PBE0-D3(BJ)//ωB97X-D3(BJ) run on gas-phase ion-pair formation e⁻ + GeCl3(StBu) → GeCl3⁻ + StBu⁺ (rearranged) + e⁻ (remark: not checked against measurements) finished: 0 K thermochemical threshold energy = 5.59 eV
PBE0-D3(BJ)//ωB97X-D3(BJ) run on the gas-phase dissociative ionization e⁻ + ZnH(OSiMe3) → Zn(OSiMe3)⁺ (rearranged) + H + 2 e⁻ (remark: not checked against measurements) finished: 0 K thermochemical threshold energy = 9.45 eV
B2GP-PLYP-D3(BJ)//ωB97X-D3(BJ) run on gas-phase dissociative ionization e⁻ + NMe3 → NMe2 + CH3⁺ + 2 e⁻, parent molecule: trimethylamine (remark: this method's mean absolute error is over its lab check's limit) finished: 0 K thermochemical threshold energy = 12.98 eV
CCSD(T)//ωB97X-D3(BJ) run on formation of the ReI3⁺/I⁻ ion pair in electron collisions with free ReI4 molecules (remark: not checked against measurements) finished: 0 K thermochemical threshold energy = 6.74 eV
r²SCAN-D4//ωB97X-D3(BJ) run on gas-phase DEA pathway from Hf(OH)4 to the fragment anion OH⁻ and its neutral counterpart Hf(OH)3 (remark: not checked against measurements) finished: 0 K thermochemical threshold energy = 3.89 eV
PBE0-D3(BJ)//ωB97X-D3(BJ) run on gas-phase electron-impact dissociative ionization e + NbOCl → NbO⁺ + Cl + 2e (remark: not checked against measurements) finished: 0 K thermochemical threshold energy = 11.68 eV
B2GP-PLYP-D3(BJ)//ωB97X-D3(BJ) run on gas-phase dissociative electron attachment e⁻ + SiMe(NH2)3 → Si(NH2)3⁻ + CH3 (remark: not checked against measurements) finished: 0 K thermochemical threshold energy = 3.26 eV
ωB97M-V//ωB97X-D3(BJ) run on gas-phase dissociative electron attachment e⁻ + Ta(NtBu)(NEtMe) → Ta(NEtMe)⁻ + NtBu (remark: not checked against measurements) finished: 0 K thermochemical threshold energy = 5.63 eV
PBE0-D3(BJ)//ωB97X-D3(BJ) run on gas-phase DEA reaction SnF2(OH)2 + e⁻ → SnF(OH)2 + F⁻ (remark: not checked against measurements) finished: 0 K thermochemical threshold energy = 1.32 eV
PBE0-D3(BJ)//ωB97X-D3(BJ) run on dissociative electron ionisation of isolated Ga(NCO)2 (products: Ga(NCO), NCO⁺, 2 e⁻) (remark: not checked against measurements) finished: 0 K thermochemical threshold energy = 13.83 eV
B2GP-PLYP-D3(BJ)//ωB97X-D3(BJ) run on RuCl3⁻ + Cl dissociation channel of electron attachment to an isolated RuCl4 molecule (remark: not checked against measurements; a ground state's spin is unsure) finished: 0 K thermochemical threshold energy = -1.04 eV
B2GP-PLYP-D3(BJ)//ωB97X-D3(BJ) run on gas-phase ion-pair formation e⁻ + Ta(NMe2) → Ta⁺ + NMe2⁻ + e⁻ (remark: not checked against measurements; spin-contaminated; an atom's spin-orbit lowering may be too small) finished: 0 K thermochemical threshold energy = 10.77 eV
CCSD(T)//ωB97X-D3(BJ) run on gas-phase DEA reaction CF3SH + e⁻ → CF3S + H⁻, parent molecule: trifluoromethanethiol (remark: not checked against measurements) finished: 0 K thermochemical threshold energy = 3.13 eV
r²SCAN-D4//ωB97X-D3(BJ) run on the gas-phase dissociative ionization e⁻ + SnMe3Cl → SnMe3 + Cl⁺ + 2 e⁻ (remark: not checked against measurements) finished: 0 K thermochemical threshold energy = 17.25 eV
r²SCAN-D4//ωB97X-D3(BJ) run on gas-phase dissociative ionization e⁻ + RuMeF2 → RuMeF⁺ + F + 2 e⁻ (remark: not checked against measurements) finished: 0 K thermochemical threshold energy = 13.20 eV
CCSD(T)//ωB97X-D3(BJ) run on gas-phase dissociative electron attachment e⁻ + tBuBr → CH3CBrCH3⁻ + CH3, parent molecule: tert-butyl bromide (remark: not checked against measurements) finished: 0 K thermochemical threshold energy = 2.99 eV